Calculated properties

At the transition-state theory on rev-vdW-DF2//r2SCAN+rVV10 level, methoxo(methyl)bis(methylcyclopentadienyl)hafnium adsorbed on Ru(0001), with a full layer of H in fcc hollows (1.01 nm² cell) (remark: not checked against measurements; another reaction may be faster; crowded by its periodic images) shows a molecular desorption activation energy from the local Arrhenius slope at 250 °C of 0.65 eV, a log10(k$_{des}$/s⁻¹) for molecular desorption at 150 °C of 10.8 and a log10(k$_{des}$/s⁻¹) for molecular desorption at 250 °C of 12.3.